HSE06 hybrid DFT predicts that In on Si's site next to interstitial Cr in diamond cubic Si in Fd-3m (charge +1, spin 2, about Cs symmetry, nucleus: Si with 3 Si at 2.34 to 2.36 Å, 1 In at 2.67 Å and 1 Cr at 2.71 Å, 2.71 Å from the atom with the most spin, mean of 2 alike) has a ∫(ρ↑ − ρ↓) dV over the atom's Voronoi cell of -0.040 electrons, a PAW-sphere s spin population of the atom of -0.005 electrons, a p-orbital spin population in the atom's PAW sphere of -0.025 electrons and a N_d↑ − N_d↓ in the atom's PAW sphere of 0.001 electrons.

DD-r2SCAN predicts that the C_{O}–Ga_{Al} pair in corundum (Al2O3) (ground-state configuration in each charge state) (remark: not checked against measurements) has a relaxation volume ΔV_rel of the -2 charge state, Fermi energy at the valence band edge of 14.5 Å^3, a relaxation volume at charge -2, Fermi level at the bottom of the conduction band of -1.6 Å^3, a linear strain dependence of the formation energy under in-plane biaxial tension on (001), defect charge -2, Fermi level pinned at the valence band edge of -562 meV/%, a lowest slope of formation energy vs. tensile strain among defect orientations, uniaxial stress along [100], charge -2, Fermi level at the valence band maximum of -217 meV/% and a max ∂E_form/∂ε for [100] uniaxial stress, tension positive, maximum taken over orientations, charge state q = -2, ε_F = VBM of -177 meV/%.

HSE06 on r2SCAN geometries gives a Ga atom (bonded to 4 O; 1.74 Å from the defect) at an O vacancy with one H 3.4 Å away (charge +1; as H on metal; the missing O was bonded to 2 Ga and 1 Zn; the metals nearest to the vacant site are Ga at 1.7 Å, Ga at 2.0 Å, Zn at 2.1 Å, Ga at 3.3 Å and Zn at 3.4 Å) in amorphous Ga-Zn oxide (Ga:Zn = 2:1) (remark: such values missed their lab check; a learned potential made the glass) a ⁷¹Ga quadrupolar coupling constant C_Q of -22.1 MHz.

HSE06 hybrid DFT gives the Li_{Zn}–V_{Se} pair in cubic ZnSe (ground-state configuration in each charge state) (remark: not checked against measurements) a lowest principal value of the defect elastic dipole, q = +1, Fermi energy at the valence-band maximum (expansion positive) of 5.4 eV, an intermediate principal value of the elastic dipole tensor (positive = expansive) for charge state +1, Fermi level at the VBM of 7.8 eV and a largest elastic dipole eigenvalue at charge +1, Fermi energy at the valence-band maximum (positive if the lattice expands) of 7.8 eV.

RPBE//rev-vdW-DF2 gives the reaction Ni(CH2CHCH2)(Cp)* → Ni(CH2CHCH2)* + (Cp)* on Si-terminated NiSi2(111) precovered with 7.8 Cl per nm² (surface cell area 1.15 nm²) (remark: the surface itself rearranges; the layer rearranges into a higher form than its reference, and a lower one may exist; DFT didn't follow the whole path; it binds differently on the clean surface; the clean surface's value is doubtful) a ΔΔE_TS (covered − clean, each vs. gas phase) of 4.29 eV.

r2SCAN+rVV10 gives the band of the N-C stretch of CH3 bonded to N (mixed with the C-C stretch of CH3 bonded to C; the lower in wavenumber of 2 such; one mode per cell) at the reacting site before the step N-Hf(NH2)(NEtMe)2* + NH3 → N-Hf(NH2)2(NEtMe)* + HNEtMe (earlier: Hf(NEtMe)4 binds at N-H and loses NEtMe as HNEtMe, then NH3 replaces the grafted group's NEtMe with NH2, releasing HNEtMe) on β-Si3N4(0001) with 6.0 NH2 and 6.0 NH per nm² (1.5 nm² cell) (remark: not checked against measurements) an IR intensity per cell with the field normal to the surface of 2.5 km/mol.

HISS predicts that a W_{Ti} center in rutile (TiO2) (μ_tot(q = +2) = 0 μB, μ_tot(q = +1) = 1 μB) (remark: depends on the cell's size; this method missed its lab check) has a charge-state transition level (2+/+) referenced to the VBM of 3.39 eV and a charge-state transition level (2+/+) under the CBM of 0.77 eV.

r2SCAN+rVV10 gives the band of the O-H stretch of hydrogen-bonded OH bonded to Ga and In (one mode per cell) at the reacting site after the step O-H* + O-SiH2(NEt2)* → (O)2SiH2* + HNEt2 (earlier: SiH2(NEt2)2 binds at O-H and loses NEt2 as HNEt2) on a-InGaZnO4 (6.9 OH/nm²) (cell area 1.2 nm²) (remark: not checked against measurements; one small patch, and a learned potential made the glass; the product may have lower forms) an IR intensity per cell with the field normal to the surface of 11 km/mol.

r2SCAN meta-GGA gives an O atom (bonded to 3 Ga; 3.02 Å from the defect) at an O vacancy holding one H (charge +1; as H on metal; the missing O was bonded to 2 Ga and 1 Zn; nearest metals Ga at 1.6 Å, Zn at 2.3 Å, Ga at 2.8 Å, Ga at 2.8 Å and Ga at 3.2 Å) in amorphous Ga-Zn oxide (Ga:Zn = 5:1) (remark: not checked against measurements; a learned potential made the glass; without the cell's charged background, about 0.2 eV higher per unit of positive charge; with the core hole its sign may differ) an O 1s XPS binding energy shift (initial-state approximation) referenced to the mean of all O sites in the defect-free film of 0.39 eV and an O 1s binding energy shift without final-state effects, relative to the same atom in the absence of the defect of 0.12 eV.

PBEsol ΔSCF on r2SCAN+rVV10 geometries gives an F atom (in F5Mo; bonded to Mo; F-Mo 1.81 Å; one of 3 alike) of reacted MoF6 (split into F5Mo (on Hf and O) and F (on Hf)) on (001) facet of monoclinic-phase HfO2, fluorinated to 7.6 bridging F per nm² (at a coverage of 0.95/nm²) (remark: not checked against measurements; one of several forms of this termination; the surface is metastable, as it has a lower form; other products may be lower; less sure, as electrons probably drifted into a level that the hole pulls down) a ΔBE(F 1s) vs. F bonded to Mo in MoF6(g) of -1.53 eV.

optB88-vdW//rev-vdW-DF2 gives CH3C(C)CH2/D0_23-ZrAl3(110) (Al-terminated) (remark: the same calculation in rev-vdW-DF2 missed its lab check) a formation energy ΔE_f with respect to gaseous CH4 and H2 of 3.67 eV.

r2SCAN+rVV10//rev-vdW-DF2 predicts that the reaction NH2* → NH* + H* on Si-terminated HfSi(210) (axes b < c < a) (remark: not checked against measurements) has a reaction energy at infinite separation of the adsorbed species of -0.54 eV.

DFT-LDA gives polar orthorhombic (Pca21) Hf0.5Zr0.5O2 with Be on 3.12% of the cation sites and compensating vacancies on 1.56% of the O sites ((001) film at +2% biaxial strain, one quasi-random Zr16Hf15BeO63 cell, lowest unconstrained path found for polarization reversal in 32 formula units) (remark: not checked against measurements; the path passes a structure below both polar states) a ferroelectric switching barrier of 21.7 meV per formula unit.

optB86b-vdW on r2SCAN geometries predicts that a Rh_{C} center in NbC in #225 (remark: not checked against measurements) has a dissolution energy of Rh with bulk Rh and diamond as reference states of 3.39 eV.

ωB97M-V//ωB97X-D3(BJ) gives the gas-phase dissociative electron attachment e⁻ + Hf(OMe)4(OMe2) → Hf(OMe)3(OMe2) + OCH3⁻ (remark: not checked against measurements) an E_th (thermochemical, 0 K) of 3.69 eV.

RPBE on r2SCAN geometries gives vacancy-mediated cadmium diffusion in CuAl2 in #140 (substitutional on the Al site, paired with V_Al) (remark: not checked against measurements) a solute–vacancy binding energy (positive = attractive) of 0.50 eV.

r2SCAN+rVV10 gives 4H-SiC(000-1), with one H on each top C atom, after adsorbing 2.0 HF per nm² (0.98 nm² cell) (remark: a rebuilt layer, which a real surface needn't reach; on the hexagonally stacked one of this polytype's two terraces; this method missed its lab check on level shifts) a vacuum level shift relative to the unmodified surface, referenced to the electrostatic potential deep in the slab of 1.02 eV.

LAK on r2SCAN geometries predicts that an O atom (neighbours Ga at 1.79 Å (which has 4 O), Zn at 1.93 Å (5 O), In at 2.02 Å (4 O); 2.49 Å from the defect) at an O vacancy with one H 2.4 Å away (charge 0; as H on metal; the missing O was bonded to 2 In, 1 Ga and 1 Zn; the metals nearest to the vacant site are In at 2.0 Å, In at 2.1 Å, Ga at 2.2 Å, Zn at 2.5 Å and Zn at 3.6 Å) in amorphous 1:3:2 indium-gallium-zinc oxide (remark: a learned potential made the glass; this form is never the stable one in HSE06) has an integrated s spin density within the atom's PAW sphere of 0.004 electrons and a p-orbital spin population in the atom's PAW sphere of 0.053 electrons.

DFT (PBEsol) gives an extra O atom in amorphous VN (begun with parallel moments, in one cell, at the most stable site, with nearby atoms V 1.92, V 1.95, V 2.00, V 2.08 Å away, without zero-point energy) (remark: not checked against measurements; the glass itself settled at a site, which makes this unsure; a learned potential made the glass) a lowest site solution energy per atom referenced to gaseous O2 in its triplet state of -2.98 eV.

ωB97M-V/SMD//B3LYP-D4 gives the aqueous cleavage of the Sc-N bond of ScF2(H2O)-NHSc(OH)2(H2O) (a cluster model of ScN) by F⁻ (3 further explicit waters, etchant at 1 mol/L, a path on which the metal first binds the new group) (remark: this method missed its lab check; the metal has fewer neighbors than in many solids, so may react far more easily than its film; the metal may hold too few waters; ωB97M-V's barriers on metals are below measured ones; forms with a further bridge, which can be much lower, were left out) a ΔG‡ at 25 °C (maximum rise in G from the reactants or any prior minimum) of 47.2 kJ mol⁻¹ and a lg(k/s⁻¹) per bond from Eyring theory at 25 °C and c(etchant) = 1 mol/L of 4.5.

LAK on r2SCAN geometries gives a Ga atom (bonded to 5 O; 2.55 Å from the defect) at interstitial H (charge -1; as a hydroxyl; nearest metals Ga at 2.6 Å, Ga at 2.6 Å, Ga at 2.8 Å, Ga at 3.4 Å and Zn at 3.4 Å) in amorphous In-Ga-Zn oxide (In:Ga:Zn = 2:3:1) (remark: such values missed their lab check; a learned potential made the glass; it may ionize in a larger cell; metals trap two of the electrons, and in HSE06 such forms are almost never as stable as charge +1) a ⁷¹Ga quadrupolar coupling constant C_Q of 8.0 MHz.

r2SCAN meta-GGA predicts that amorphous silicon oxycarbide with 9% C and without H, containing one interstitial Ag atom (charge 0 e, most stable site in each amorphous cell, cell-averaged) (remark: the glass is a bond-switching model) has a Bader charge on the Ag atom of 0.28 e and a total magnetisation of 1 μ_B.

HSE06 ΔSCF on r2SCAN+rVV10 geometries gives a surface Si atom (bonded to 3 O, and to N of the adsorbate; 1.8 Å below the adsorbate-free surface's top heavy atom) beside reacted ZrCp(NMe2)3 (split into C9H17FN2Zr (with F from the slab, with no bond to the surface) and C2H6N (on Si)) on α-cristobalite-type SiO2(101) with a surface fluorine concentration of 4.9 × 10¹⁸ atoms m⁻² (at a coverage of 0.61/nm²) (remark: its lab check passed, but had no case like this; other products may be lower) a binding energy E_b of the silicon 2p3/2 level with respect to the vacuum level of the surface without adsorbates (calibrated to one measured line) of 108.84 eV and a Si 2p3/2 binding energy shift relative to the substrate peak of -1.00 eV.

PBEsol on HSE06 geometries predicts that the Li_{Ga}–S_{O} pair in monoclinic Ga2O3 (charge +1, spin 1/2, on the Ga site with 4 O at a mean 1.84 Å and the O site with 3 Ga at a mean 1.91 Å, about C1 symmetry, nucleus: Li with 4 O at 1.79 to 2.22 Å, 1 S at 2.47 Å and 1 Ga at 2.50 Å, part of the defect, 2.47 Å from the atom with the most spin) (remark: this charge is never the stable one) has an a_iso(⁷Li) of -0.77 MHz, a lithium-7 axial hyperfine parameter (A∥ − a_iso)/2 of 0.95 MHz, a quadrupole coupling constant χ(⁷Li) of 0.31 MHz and a ∫(ρ↑ − ρ↓) dV over the atom's Voronoi cell of 0.000 electrons.

DFT (PBEsol) predicts that the step along [0-11] (that of faces tilted towards (100)) on the (211) surface of W in Im-3m (unreconstructed, one layer high, from the vicinal (411) surface with terraces 4.6 Å wide) has a step relaxation energy per period (unrelaxed minus relaxed) of 27 meV, a broken-bond count per step-edge repeat length (terrace contribution subtracted, neighbour cut-off 3.28 Å) of 0.67, a unit cell length along the step edge of 4.46 Å and a height of the surface step of 1.29 Å.

r2SCAN+rVV10//rev-vdW-DF2 gives NiCp(NO) adsorbed on Ni-terminated δ-Ni2Si(100) (axes b < a < c) precovered with 15.3 Si per nm² (surface cell area 1.05 nm²) (remark: the same calculation in rev-vdW-DF2 missed its lab check on clean surfaces; an adsorbate's ring lies on the surface, and has nearly left its metal; it binds differently on the clean surface) an adsorption energy penalty vs. the clean surface (positive = weaker binding) of 0.44 eV.

PBEsol on rescaled r2SCAN geometries predicts that a freestanding 1.14-nm-thick (001)-oriented thin film of TaP in #109 (8 atomic layers thick, inequivalent surfaces, Ta-terminated top covered by an ordered nitrogen overlayer at 9 atoms nm⁻², T = 300 K, current ∥ the more conductive in-plane ⟨100⟩ axis) (remark: not checked against measurements) has a Sharvin conductance per unit width with E_F shifted by -0.2 eV of 8.44 G₀/nm, a Sharvin conductance per unit width with E_F shifted by -0.1 eV of 8.25 G₀/nm, a Sharvin conductance per unit width with E_F shifted by +0.1 eV of 4.43 G₀/nm and a Sharvin conductance per unit width with E_F shifted by +0.2 eV of 3.81 G₀/nm.

BEEF-vdW on rev-vdW-DF2 geometries predicts that an ordered monolayer of the phosphonic acid C2H7O3P (R-PO(OH)2 → RPO3H* + ½ H2, R = ethyl) on bare Al(111) surface (4.84 molecules per square nanometre, with 1 in the computational cell) (remark: not checked against measurements; a thicker slab binds a little more weakly) has a grafting energy per molecule from the vapour onto the ungrafted surface (favourable when negative) of -2.15 eV.

r2SCAN meta-GGA gives an O atom (bonded to 1 In, 1 Ga and 1 Zn; 2.73 Å from the defect) at an O vacancy holding one H (charge +1; as H on metal; the missing O was bonded to 2 Ga and 1 Zn; nearest metals Ga at 1.7 Å, Zn at 2.2 Å, Ga at 2.9 Å, Ga at 3.0 Å and Zn at 3.3 Å) in amorphous 1:2:1 indium-gallium-zinc oxide (remark: not checked against measurements; a learned potential made the glass; includes a lasting rearrangement of the glass; without the cell's charged background, about 0.2 eV higher per unit of positive charge; with the core hole its sign may differ) an O 1s XPS binding energy shift (initial-state approximation) referenced to the mean of all O sites in the defect-free film of 0.12 eV and an O 1s binding energy shift without final-state effects, relative to the same atom in the absence of the defect of 0.06 eV.

harmonic transition-state theory on rev-vdW-DF2 predicts that the reaction cyclo[C(CF3)CHC(CF3)OSiHO]* → cyclo[C(CF3)CHC(CF3)OSiO]* + H* on Cu(111) (remark: this method missed its lab check on barriers) has a base-10 logarithm of the forward reaction rate constant in s⁻¹ at 200 °C of 9.0, a base-10 logarithm of the forward reaction rate constant in s⁻¹ at 300 °C of 9.9, a base-10 logarithm of the forward reaction rate constant in s⁻¹ at 400 °C of 10.5 and a log10 of the site-normalized backward rate constant in s⁻¹ at unit coverages, 300 °C of 11.2.

rev-vdW-DF2 predicts that O in place of one Si atom 0.5 Å below the Si-terminated tetragonal WSi2(112) surface (O relaxes off the site) has a closest oxygen–tungsten contact distance of 2.11 Å.

HSE06 on r2SCAN geometries gives an O atom (bonded to 4 Zn; 2.65 Å from the defect) at interstitial H (charge -1; as a hydroxyl; nearest metals Zn at 2.5 Å, Zn at 2.6 Å, Zn at 2.7 Å, Zn at 2.7 Å and In at 2.9 Å) in amorphous In-Zn oxide (In:Zn = 1:3) (remark: such values missed their lab check; a learned potential made the glass; it may ionize in a larger cell; metals trap two of the electrons, and in HSE06 such forms are almost never as stable as charge +1; includes a lasting rearrangement of the glass) an electric quadrupole coupling constant C_Q of the O-17 nucleus of 1.24 MHz.